Computed values

ClCs3I2 in P-3m1 | r2SCAN + SOC | valence-band spin-splitting energy: 0.00 meV | valence-band spin-splitting coefficient α: 0.00 eV Å | spin splitting of the conduction band: 0.00 meV | coefficient α of the linear-in-k spin splitting in the conduction band: 0.00 eV Å
BO5SiY in P3121 | r2SCAN + SOC | valence-band spin-splitting energy: 0.00 meV | spin splitting of the conduction band: 0.00 meV
C14H12ClN5 in P-1 | r2SCAN + SOC | valence-band spin-splitting energy: 0.00 meV | valence-band spin-splitting coefficient α: 0.00 eV Å | spin splitting of the conduction band: 0.00 meV | coefficient α of the linear-in-k spin splitting in the conduction band: 0.00 eV Å
Ce2N5TiY in Cmc21 | r2SCAN + SOC | valence-band spin-splitting energy: 0.00 meV | valence-band spin-splitting coefficient α: 0.09 eV Å | spin splitting of the conduction band: 8 meV
BO8PPb4 in P21/c | r2SCAN + SOC | valence-band spin-splitting energy: 0.00 meV | valence-band spin-splitting coefficient α: 0.00 eV Å | spin splitting of the conduction band: 0.00 meV | coefficient α of the linear-in-k spin splitting in the conduction band: 0.00 eV Å
Ag2Br6TlY in R3 | r2SCAN + SOC | valence-band spin-splitting energy: 10 meV | valence-band spin-splitting coefficient α: 0.09 eV Å | spin splitting of the conduction band: 0.00 meV
H4I2KN in I41/amd | r2SCAN + SOC | valence-band spin-splitting energy: 0.00 meV | valence-band spin-splitting coefficient α: 0.00 eV Å | spin splitting of the conduction band: 0.00 meV | coefficient α of the linear-in-k spin splitting in the conduction band: 0.00 eV Å
GeLi4NiO6 in C2 | r2SCAN + SOC | valence-band spin-splitting energy: 28 meV | spin splitting of the conduction band: 0.00 meV